First-principles data

| formula | space group | system | expt. | theory | remark | result |
|---|---|---|---|---|---|---|
| rhombohedral SnSiC$_2$ | R3m | - | - | rVV10 | - | mean density of states in a window of roughly ±0.2 eV centred on E$_F$ 0.089 states/eV per atom |
| monoclinic CoNiGeSi | Pm | -2.4% uniaxial deformation along [100] | - | RPBE | - | mean density of states in a window of roughly ±0.2 eV centred on E$_F$ 0.374 states/eV per atom; ΔE vs. the undeformed cell 2.195 meV per atom; uniaxial stress (tension positive) -2.515 GPa |
| tetragonal Re$_3$Ir | I4/mmm | (001)-plane biaxial strain: +1% | - | MS2 | - | mean density of states in a window of roughly ±0.2 eV centred on E$_F$ 0.762 states/eV per atom; average Fermi velocity 5.584 10⁵ m/s |
| W4N3 | I4/mmm | at 8 GPa | - | PBE | - | mean density of states in a window of roughly ±0.2 eV centred on E$_F$ 0.690 states/eV per atom |
| TiCrN2 | P3m1 | - | - | PBEsol | - | mean density of states in a window of roughly ±0.2 eV centred on E$_F$ 0.687 states/eV per atom; average Fermi velocity 3.259 10⁵ m/s; spin polarisation near the Fermi level -17.84 %; highest spin moment of any atom 2.051 μ_B |
| orthorhombic Hf$_2$TiMoSi$_4$ | Pmmm | under 12 GPa | - | r2SCAN | - | mean density of states in a window of roughly ±0.2 eV centred on E$_F$ 0.517 states/eV per atom |
| fcc copper | - | (001)-plane biaxial strain: +2% | - | PBEsol | doubtful: the differences between the cells may be largely numerical noise or rounding | mean density of states in a window of roughly ±0.2 eV centred on E$_F$ 0.299 states/eV per atom |
| Pt4GeSi3 | R3 | on the lattice of Ni4GeSi3 | - | PBEsol | - | mean density of states in a window of roughly ±0.2 eV centred on E$_F$ 0.254 states/eV per atom |
| PbHgSe2 | P4/mmm | at 1.5 GPa | - | LDA | - | mean density of states in a window of roughly ±0.2 eV centred on E$_F$ 0.248 states/eV per atom; average Fermi velocity 7.216 10⁵ m/s |
| tetragonal Li$_3$AuCl$_4$ | I4/mmm | - | - | PBEsol | - | mean density of states in a window of roughly ±0.2 eV centred on E$_F$ 0.087 states/eV per atom |
| tetragonal SbGa$_2$P$_3$ | I$\bar{4}$m2 | - | - | PBE | - | mean density of states in a window of roughly ±0.2 eV centred on E$_F$ 0.408 states/eV per atom |
| hexagonal Hf$_7$V | P$\bar{6}$m2 | (0001)-plane biaxial strain: +2% | - | LDA | doubtful: the average over energy may be far from the value at the Fermi level itself, and can even change the other way | mean density of states in a window of roughly ±0.2 eV centred on E$_F$ 1.198 states/eV per atom |
| cubic Li$_2$AuGa | F$\bar{4}$3m | - | - | SCAN | - | mean density of states in a window of roughly ±0.2 eV centred on E$_F$ 0.276 states/eV per atom; average Fermi velocity 11.00 10⁵ m/s |
| AgAuCd2As2 | R3m | - | - | PBE | - | mean density of states in a window of roughly ±0.2 eV centred on E$_F$ 0.295 states/eV per atom |
| Hf$_2$CSn MAX phase | - | - | - | PBEsol | - | mean density of states in a window of roughly ±0.2 eV centred on E$_F$ 0.375 states/eV per atom |
| hexagonal WMoRu$_6$ | P$\bar{6}$m2 | - | - | LDA | - | mean density of states in a window of roughly ±0.2 eV centred on E$_F$ 0.995 states/eV per atom |
| antiperovskite Ti$_3$TlC | - | - | - | PBEsol | - | mean density of states in a window of roughly ±0.2 eV centred on E$_F$ 0.806 states/eV per atom |
| MoNbSe4 | P-6m2 | - | - | PBE+rVV10L | - | mean density of states in a window of roughly ±0.2 eV centred on E$_F$ 0.463 states/eV per atom |
| tetragonal CdMg$_3$SeTe$_3$ | P4/mmm | - | - | PW91 | doubtful | mean density of states in a window of roughly ±0.2 eV centred on E$_F$ 0.078 states/eV per atom |
| orthorhombic RuTiS$_4$ | Cmmm | under 2.5 GPa | - | r2SCAN | - | mean density of states in a window of roughly ±0.2 eV centred on E$_F$ 0.555 states/eV per atom |
| trigonal Ag$_2$CdTiO$_4$ | P$\bar{3}$m1 | - | - | PBEsol | - | mean density of states in a window of roughly ±0.2 eV centred on E$_F$ 0.866 states/eV per atom |
| IrTe2 | P-3m1 | +0.75% biaxial strain in the (11-20) plane | - | r2SCAN | - | mean density of states in a window of roughly ±0.2 eV centred on E$_F$ 0.551 states/eV per atom; average Fermi velocity 5.835 10⁵ m/s |
| PtFe | Pm-3m | - | PtFe (CuAuI type, P4/mmm): ordered moment 2.8 μB (for Fe, 300 K, atomically ordered) | LDA | not the ground state | mean density of states in a window of roughly ±0.2 eV centred on E$_F$ 1.487 states/eV per atom; average Fermi velocity 2.897 10⁵ m/s; spin polarisation near the Fermi level -79.90 %; highest spin moment of any atom 2.782 μ_B |
| fluorite-type Al2Cu | Fm-3m | -3% biaxial strain in the (001) plane, other dimensions held | - | r2SCAN | - | mean density of states in a window of roughly ±0.2 eV centred on E$_F$ 0.262 states/eV per atom; average Fermi velocity 11.72 10⁵ m/s; ΔE vs. the undeformed cell 23.59 meV per atom; average in-plane normal stress (+ tensile, − compressive) -8.636 GPa |